Computed values

Calculations on the gas-phase dissociation Ni(OH)(dmap)⁺ → Ni(OH) + dmap⁺ (rearranged) (dmap: 1-dimethylamino-2-propoxo) with ωB97M-V//ωB97X-D3(BJ) (remark: not checked against measurements) yield a dissociation energy at 0 K of 0.62 eV.
Calculations on a hydrogen–aluminum defect pair (H_i–Al_Si) in tetragonal ZrSiO4 (zirconium silicate) (I4_1/amd) (charge -1, spin 1/2, about C1 symmetry, nucleus: H with 1 O at 0.98 Å and 1 Zr at 2.49 Å, part of the defect, 2.49 Å from the atom with the most spin) with HSE06 (remark: this charge is never the stable one) yield a smallest-magnitude principal value of the ¹H hyperfine tensor of 6.31 MHz, a ¹H A-tensor principal component of second-largest magnitude of 8.49 MHz and a largest-magnitude principal value of the ¹H hyperfine tensor of 21.7 MHz.
Calculations on Zr on Hf's site next to a vacancy of O in HfO2 (Pca21) (charge +1, spin 1/2, on the O site with 3 Hf at a mean 2.10 Å, about C1 symmetry, nucleus: Zr with 6 O at 2.11 to 2.21 Å, part of the defect and with the most spin) with PBEsol on HSE06 geometries (remark: the electron may be partly the host's own) yield a quadrupole interaction constant eQV_zz/h for zirconium-91 of -56.7 MHz and a Voronoi spin population of the atom of 0.263 electrons.
Calculations on N_O with added H near the a-Al2O3/a-InGaZnO4 interface (at a depth of 0.2 Å in amorphous InGaZnO4 from interface 1) with HISS (remark: one site in one model; the passivant doesn't stay bonded at the defect; includes a wider rearrangement of the stack; an unsure charge correction; its depth differs with its charge; the same calculation in HSE06 missed its lab check) yield a Fermi level above the amorphous InGaZnO4 VBM at which charge states +6 and +5 have equal formation energy of 2.21 eV.
With HSE06 ΔSCF on r2SCAN+rVV10 geometries, we obtain for a surface O atom (bonded to H and 2 La, and to Hf of the adsorbate; donating an H bond to O; 0.1 Å above the adsorbate-free surface's top heavy atom) beside the adsorbed product of the step O-H* + Hf(NEtMe)4 → O-Hf(NEtMe)3* + HNEtMe on hydroxylated hexagonal La2O3(0001) (10.0 OH/nm²) (0.83 nm⁻² coverage) (remark: its lab check passed, but had no case like this; one of several forms of this termination; the surface is metastable, as it has a lower form; the substrate's O line converged slowly; the product may have lower forms; a little less sure, as it converged slowly) a binding energy offset of the oxygen 1s photoemission peak from the substrate's own peak of 2.68 eV.
Calculations on the etch step (*N)2SiF2 + CF4(g) → (*N)SiF3 + *N(CF3) (CF4 breaking the Si-N back bond; once the site has reacted with 1 HF; the site also has a dative bond to *NH2) on F/NH-terminated β-Si3N4(0001) (6.0 F/nm², 6.0 NH/nm²) (simulation cell of 1.50 nm²) with r2SCAN+rVV10 (remark: one edge is a state of the slab's back) yield an E_HOMO (slab, before reaction, vs. vacuum) of -6.47 eV and an energy of the lowest unoccupied state of the initial slab, referenced to vacuum of -1.86 eV.
Calculations on an interstitial argon atom (Ar_i) in orthorhombic Ni2Si (dinickel silicide) (Pnma) (energetically most favorable site, chemical potential taken from gaseous Ar) with RPBE on rescaled r2SCAN geometries (remark: not checked against measurements; the whole cell distorts with the interstitial, so it may depend much on the cell's size; the small cell strains the interstitial, raising its energy) yield a dissolution energy neglecting zero-point vibrations of 10.61 eV and a dissolution energy with r2SCAN zero-point correction of 10.65 eV.
Calculations on interstitial Ni at the core of the pure-edge Lomer dislocation with P core atoms in cubic GaP (gallium phosphide) (F-43m) (Burgers vector 1/2⟨110⟩, line along ⟨110⟩, glide plane (001), core structure: 5/7 ring, one defect per 15.4 Å of line) with r2SCAN (remark: this method missed its lab check in Si; the crystal between the cell's cores is strongly sheared) yield a defect–dislocation interaction energy at defect charge q = 0, with attraction counted as positive of 0.60 eV.
Calculations on wurtzite CdSe (P63mc) with Br on 2.78% of the Se sites (4.9×10²⁰ cm⁻³) (periodic array of neutral dopants, at the undoped r2SCAN+rVV10 lattice, no spin-orbit coupling) with HSE06 on r2SCAN geometries (remark: this method missed its lab check) yield a theoretical band gap change of the undoped host at the same electron concentration in a jellium background of -0.058 eV, a blue shift of the absorption edge of the undoped host at the same electron concentration in jellium of 1.222 eV, an electron optical effective mass (undoped host, same electron concentration, jellium background) of 0.312 m_0 and a bare plasma energy of the jellium-doped host at the same electron density of 1.47 eV.
Calculations on the band of the bend of OH bonded to Hf and Si (one mode per cell) at the reacting site before the step O-H* + O-Hf(OH)3* → (O)2Hf(OH)2* + H2O (earlier: HfCl4 binds at O-H and loses Cl as HCl, then H2O replaces the grafted group's Cl with OH, releasing HCl (three times)) on amorphous SiO2 surface with 4.1 OH groups per nm² (in-plane cell area of 1.5 nm²) with PBEsol (remark: such values missed their lab check in r2SCAN+rVV10; one small patch, and a learned potential made the glass) yield an ω_harm of 1142 cm-1.
Calculations on the band of the C-H stretch of CH3 bonded to C (the lower in wavenumber of 2 such; one mode per cell) at the reacting site after the step Pt(MeCp)Me3 → Pt(MeCp)Me2* + Me* on clean (111) surface of iridium (in-plane cell area of 1.0 nm²) with rev-vdW-DF2 (remark: such values missed their lab check in r2SCAN+rVV10; other bonds also changed, which the equation doesn't show; the product may have lower forms) yield an ω_harm of 2742 cm-1.
Calculations on HCOO* on dmbd-precovered Ru(0001) (1.3 dmbd/nm²) (1.59 nm² cell, dmbd: 2,3-dimethylbutadiene) with r2SCAN+rVV10//rev-vdW-DF2 (remark: the same calculation in rev-vdW-DF2 missed its lab check on clean surfaces; the clean surface's cell may differ in width) yield a coverage-induced change in adsorption energy from the clean surface (positive if weaker) of -0.08 eV.
Calculations on Ge on Bi's site in BiSbTe3 (P2/m) (an ordered alloy, with the pure elements as reservoirs) with HSE06 (remark: an unsure finite-size correction; not checked against measurements) yield a formation energy ΔEf with the Fermi level at the center of the bandgap of 0.40 eV, a most stable charge state with the Fermi level at midgap of -1 e and a formation energy at the VBM for charge state -1 of 0.71 eV.
With r2SCAN, we obtain for an H atom (neighbours In at 1.72 Å (which has 5 O); nearest O at 2.53 and 2.72 Å) at interstitial H (charge -1; as H on metal; nearest metals In at 1.7 Å, In at 3.1 Å, In at 3.1 Å, In at 3.2 Å and In at 3.5 Å) in amorphous In2O3 (remark: such values missed their lab check, which had only other elements; a learned potential made the glass; usually not the lowest form at this charge; includes a lasting rearrangement of the glass) an electric quadrupole coupling constant C_Q of the ²H nucleus of 0.058 MHz and a quadrupolar asymmetry of 0.07.
Calculations on vacancy-mediated migration of gold in hexagonal ZrB2 (zirconium diboride) (P6/mmm) (substituting for Zr, as a complex with a vacant Zr site) with RPBE on r2SCAN geometries (remark: the same calculation in r2SCAN missed its lab check; may not be converged with the cell's size) yield an activation energy for diffusion with a frozen-in vacancy concentration of 4.07 eV.
With RPBE//rev-vdW-DF2, we obtain for the reaction SiH3CH3* → SiH2CH3* + H* on Si-terminated NbSi2(10-12) precovered with 16.9 Nb per nm² (1.53 nm² cell) (remark: the surface itself rearranges; the layer rearranges into a lower form than its reference; an adsorbed state may be short-lived; the layer is metastable; no saddle, as the path falls straight to the products) a peak energy of the proposed pathway relative to the adsorbed products at infinite separation of 0.86 eV.
Calculations on CO adsorbed on GaAs(100)-(2×2), ending in As dimers with one H each (coverage 0.78 per nm², intact) with r2SCAN+rVV10 yield a surface deformation energy of 0.00 eV, an adsorbate distortion energy of 0.00 eV, an interaction term of the adsorption energy, with adsorbate and surface in their deformed geometries of -0.19 eV, an Ec^nl contribution to E_ads of -0.11 eV, a zero-point vibrational energy difference upon adsorption of 0.02 eV and a harmonic wavenumber of the highest-frequency adsorbate mode of 2182 cm-1.
Calculations on the reaction Mo(CH3C(CH2)(CH3)N)((CH3)3CN)* → Mo((CH3)3CN)* + CH3C(CH2)(CH3)N* on Si-terminated Mo5Si3(110) with rev-vdW-DF2 yield a transition-state Mo–N bond length for the bond being broken of 2.86 Å, a magnitude of the imaginary frequency at the transition state in the rigid-slab approximation of 136 cm-1, a transition-state net Bader charge of the adsorbate of -1.70 e and a zero-point energy correction to the forward activation energy of -0.07 eV.
Calculations on N on O's site with added H near the interface of amorphous SiO2 on β-Ga2O3(-201) (3.1 Å into β-Ga2O3 from interface 1) with HSE06 (remark: one site in one model; not checked against measurements) yield a binding energy with respect to atomic H (positive = exothermic binding), q = 0 → 0 of 4.40 eV, a binding energy (positive if bound) relative to a free H atom (Fermi level at mid-gap of β-Ga2O3) of 3.88 eV and a binding energy (positive if bound) relative to a free H atom (Fermi level at the CBM of β-Ga2O3) of 1.79 eV.
Calculations on H_O-doped cubic SrTiO3 (Pm-3m) at 4.17% O-site occupancy (2.1×10^21 cm^-3) (regularly spaced neutral dopants, constrained to the pristine r2SCAN cell, no SO coupling) with r2SCAN (remark: the same calculation in HSE06 missed its lab check) yield a height of the Fermi level above the valence band top of 2.744 eV, an electron conductivity effective mass of 0.974 m_0 and a Drude plasma frequency of 1.72 eV.
With HSE06, we obtain for P on Si's site with added H near the SiO2/Si(001) interface, model 3 (7.7 Å deep in Si, measured from interface 1) (remark: one site in one model; the passivant doesn't stay bonded at the defect; not checked against measurements) a binding energy with respect to atomic H (positive = exothermic binding), q = 0 → 0 of 1.63 eV, a binding energy relative to an isolated H atom with the Fermi level at Si midgap (positive = bound) of 1.11 eV and an E_bind (isolated H atom reference, EF = E_CBM(Si), > 0 if bound) of 1.63 eV.
Calculations on a scandium–oxygen defect pair (ScSi–OC) in 4H-silicon carbide (P6_3mc) (4H polytype, charge 0, spin 1/2, on the hexagonal site of C and the quasi-cubic site of Si, about C1 symmetry, nucleus: Sc with 1 O at 2.05 Å and 3 C at 2.11 to 2.15 Å, part of the defect, 3.05 Å from the atom with the most spin) with DD-PBE0 on HSE06 geometries (remark: not checked against measurements) yield a ⁴⁵Sc quadrupolar coupling constant CQ of 14.0 MHz.
With rev-vdW-DF2//r2SCAN+rVV10, we obtain for the removal of one surface atom as Rh(g) on F adsorbed on clean Rh(111), coverage 4.0 nm⁻² (surface area of 0.75 nm² per cell) (remark: not checked against measurements; an upper bound; r2SCAN+rVV10's magnetism here may be an artefact) a lowest removal energy found among the sites, with any ligands supplied by the surface of 6.94 eV.
With HSE06 on r2SCAN geometries, we obtain for Ti_i at the core of the undissociated screw dislocation in cubic Ge (germanium) (Fd-3m) (Burgers vector 1/2⟨110⟩, line along ⟨110⟩, core structure: glide set, reconstructed with a double period, one defect per 16.1 Å of line) (remark: the same calculation in r2SCAN missed its lab check in Si; the core shifts or is rebuilt, so it depends on the defects' spacing; an electronic state is unsure) a binding energy to the dislocation (positive = attractive) at a Fermi level 0.17 eV above the VBM of 0.75 eV and a binding energy to the dislocation (positive = attractive) at a Fermi level 0.42 eV above the VBM of 1.17 eV.